DFT results

[r2SCAN+rVV10] RbLiPaCl6 (space group P-31c): energy above hull = 22 meV/atom, cohesive energy = 4.18 eV/atom, density = 3.16 g/cm³, formation energy with spin-orbit coupling = -2.270 eV/atom
[r2SCAN] Ta6NiRh (space group Pm-3): electrons per atom (filled shells, Ta 5d) = 4.0, band centre from the Fermi level (filled shells, Ta 5d) = -2.41 eV, electrons per atom (filled shells, Ni 3d) = 8.7, band centre from the Fermi level (filled shells, Ni 3d) = -2.28 eV, electrons per atom (filled shells, Rh 4d) = 8.1, band centre from the Fermi level (filled shells, Rh 4d) = -3.47 eV
[r2SCAN+U+rVV10 shifted to the HSE06 gap] YCrI6 (space group C2): refractive index at 589 nm (perpendicular to the ab plane) = 2.64, refractive index at 589 nm (along a) = 2.78, refractive index at 589 nm (along b) = 2.80
[r2SCAN] BiOF (space group R-3m): energy of formation = -1.91 eV per atom
[r2SCAN] Ca3In2 (space group C2/c, no. 15): plasma frequency = 2.61 eV, rms Fermi velocity = 3.69 ×10⁵ m/s, resistivity times mean free path = 29.5 ×10⁻¹⁶ Ω m², lowest plasma frequency = 2.33 eV, highest plasma frequency = 2.90 eV, resistivity times mean free path along best axis = 26.2 ×10⁻¹⁶ Ω m²
[r2SCAN+rVV10] Ba2CrSe4 (space group Pnma, no. 62): magnetisation = 0.11 T
[r2SCAN] YSc2Mg8 (space group C2/m, no. 12): mean Bader basin volume (Y) = 23.9 Å³, mean Bader basin volume (Sc) = 19.2 Å³, mean Bader basin volume (Mg) = 24.9 Å³
[r2SCAN] CaCu2Al5 (space group Immm): states at the Fermi level = 0.25 per eV per atom
[r2SCAN] Y4GaGeN (space group Cmcm, no. 63): resistivity times mean free path along worst axis = 144 ×10⁻¹⁶ Ω m²
[r2SCAN+rVV10] RbCe2SbS8 (space group Cm), 121Sb Mössbauer spectrum: isomer shift against InSb (Sb) = -4.25 mm/s, quadrupole coupling (Sb) = 8.89 mm/s, field gradient Vzz (Sb) = -20.3 ×10²¹ V/m², field gradient's asymmetry (Sb) = 0.71
[r2SCAN] Ca2Rh2GaSn3 (space group Cm, no. 8): states at the Fermi level = 0.39 per eV per atom
[r2SCAN] ScPt2In (space group P63/mmc, no. 194): bulk modulus = 149 GPa
[r2SCAN shifted to the HSE06 gap] Sr2YReO6 (space group P21/c, no. 14): refractive index at 589 nm (at 44° from a) = 1.09, refractive index at 589 nm (nearly perpendicular to the ab plane) = 1.68, refractive index at 589 nm (at 44° from b) = 2.59
[r2SCAN] SrMgNi8Sn4 (space group I422): states at the Fermi level per eV per atom of its element (Sr 4d) = 0.30, states at the Fermi level per eV per atom of its element (Ni 3d) = 0.56, states at the Fermi level per eV per atom of its element (Sn 5s) = 0.050, states at the Fermi level per eV per atom of its element (Sn 5p) = 0.37
[r2SCAN] Sr2NiRhIn4 (space group Amm2, no. 38): absorption of a small sphere in water (400 to 700 nm) = 21 μm²/μm³, absorption of a small sphere in water (700 to 1350 nm) = 6.6 μm²/μm³
[r2SCAN] LaHfNi4Al2 (space group P-6m2, no. 187): interband ε2 (3 eV) = 11, interband ε2 (5 eV) = 8.0
[r2SCAN] TaVMn2 (space group Pmma, no. 51): mean Bader basin volume (Ta) = 14.8 Å³, mean Bader basin volume (V) = 11.0 Å³, mean Bader basin volume (Mn) = 14.1 Å³
[r2SCAN+U] Gd2MnSbO7 (space group Imma, no. 74): net moment = 1.00 μB per atom
[r2SCAN+U] MgV5O12 (space group P1, no. 1): Curie Weiss temperature = 125 K
[r2SCAN+U shifted to the HSE06 gap] Li2CoP2O7 (space group C2/c, no. 15): refractive index at 589 nm (along b) = 1.58, refractive index at 589 nm (at 14° from c) = 1.58, refractive index at 589 nm (at 10° from a) = 1.59
[r2SCAN+rVV10] Cs8CmO6 (space group P-1): energy of formation = -1.59 eV per atom
[r2SCAN] Mg2MnPd9 (space group P4/mmm, no. 123): log moment slope with log volume = 0.44, hydrostatic bulk modulus = 148 GPa
[r2SCAN] PmSmO2Cl2 (space group P4mm, no. 99): electron mass (in the ab plane) = 0.46 m_e, electron mass (along c) = 0.70 m_e
[r2SCAN] Sc2MgRh4In (space group P4/mmm, no. 123): reflectance (450 nm) = 41 %, reflectance (550 nm) = 43 %, reflectance (633 nm) = 59 %, reflectance (650 nm) = 60 %